DFT results

Calculations on LaLuAl2O6 (#121) with DFT (PBEsol) yield an electron effective mass of 0.71 m₀.
Calculations on In2GeSiO7 (#8) with DFT (PBEsol) yield an electron effective mass of 0.30 m₀.
With DFT (PBE), we obtain for ordered Sn0.2Si0.8C (#156) an electron effective mass of 0.42 m₀.
Calculations on SnSi5Ge6 (Pm) (-0.8% uniaxial strain along [100]) with GLLB-SC yield an electron effective mass of 0.27 m₀.
With GLLB-SC, we obtain for Al3B4N7 (Cm) an electron effective mass of 0.48 m₀.
Calculations on ordered Mg0.5Zn0.5Se (#156) with DFT (PBEsol) yield an electron effective mass of 0.13 m₀.
Calculations on ordered W0.75Mo0.25S2 (#44) (+1.6% biaxial strain in the (010) plane) with GFN1-xTB (tight binding) yield an electron effective mass of 0.72 m₀.
Calculations on ordered ZnSe0.25S0.75 (#215) with DFT (PBEsol) yield an electron effective mass of 0.15 m₀.
Calculations on Al4Se3S (P3m1) (-1.5% biaxial strain in the (0001) plane) with revPBE+D3(BJ) yield an electron effective mass of 0.87 m₀.
With DFT (PBE), we obtain for H2CdGeO4 (#6) an electron effective mass of 0.26 m₀.
With r2SCAN meta-GGA, we obtain for InGa2AlO6 (#146) (-3% uniaxial strain along [0001]) an electron effective mass of 0.28 m₀.
Calculations on Y2Sc2GaN5 (#160) with MS2 yield an electron effective mass of 0.30 m₀.
With GFN1-xTB (tight binding), we obtain for c-BN (at 6 GPa) an electron effective mass of 0.89 m₀.
Calculations on a sheet of Al2SeS (+1.5% biaxial strain in its plane) with r2SCAN+D4 (remark: doubtful) yield an electron effective mass of 0.52 m₀.
Calculations on Y2ZnO4 (#160) (-3% biaxial strain in the (11-20) plane) with revPBE yield an electron effective mass of 0.42 m₀.
With DFT (PBEsol), we obtain for GdYH2O4 (Pm) an electron effective mass of 1.57 m₀.
With DFT (PBEsol), we obtain for SrBiO2I (#63) (-1.5% uniaxial strain along [100], other dimensions held) an electron effective mass of 0.53 m₀.
Calculations on MgHgSeTe (P3m1) with DFT (PBE) (remark: doubtful: the gap is so narrow that the bands may be inverted) yield an electron effective mass of 0.04 m₀.
With rev-vdW-DF2, we obtain for Pb4SSe2Te (Pmm2) (-1.5% biaxial strain in the (001) plane) (remark: doubtful: the gap is so narrow that the bands may be inverted) an electron effective mass of 0.59 m₀.
Calculations on Ge2As2Te5 (#164) with rev-vdW-DF2 (remark: doubtful: the gap is so narrow that the bands may be inverted) yield an electron effective mass of 0.06 m₀.
Calculations on Cu4In3GaO8 (P2/m) with r2SCAN+D3(BJ) yield an electron effective mass of 0.48 m₀.
With DFT (PBEsol), we obtain for LaTaO4 (#13) (+0.5% uniaxial strain along [001]) an electron effective mass of 1.62 m₀.
Calculations on α-Si3N4 (P31c) (-0.75% biaxial strain in the (0001) plane) with GFN1-xTB (tight binding) yield an electron effective mass of 0.92 m₀. Experiment gives Si3N4 (amorphous) an electron mass of 0.5 m_e (film, approximate value).
Calculations on Sc2Ge2Te5 (#164) with rev-vdW-DF2 yield an electron effective mass of 0.50 m₀.
Calculations on SnZn5S6 (#156) with DFT (PBEsol) (remark: doubtful: the gap is so narrow that the bands may be inverted) yield an electron effective mass of 0.76 m₀.
With DFT (PBEsol), we obtain for NaAs (P212121) an electron effective mass of 0.30 m₀.
With DFT (PBEsol), we obtain for ordered W0.75Mo0.25O3 (#107) (+1.2% biaxial strain in the (001) plane) (remark: doubtful) an electron effective mass of 0.23 m₀.
Calculations on SrPbTi2O6 (#38) with DFT (PBEsol) (remark: doubtful) yield an electron effective mass of 0.75 m₀.
With rev-vdW-DF2, we obtain for YNbO4 (P21) (-3% biaxial strain in the (001) plane) an electron effective mass of 1.67 m₀.
Calculations on Mg3CdZn2Se6 (#156) with r2SCAN meta-GGA yield an electron effective mass of 0.16 m₀.
Calculations on Tl3As5O9 (#157) with DFT (PBE) yield an electron effective mass of 1.17 m₀.
Calculations on ordered AlP0.6As0.4 (#160) (on the lattice of Ga5P3As2) with r2SCAN meta-GGA yield an electron effective mass of 0.32 m₀.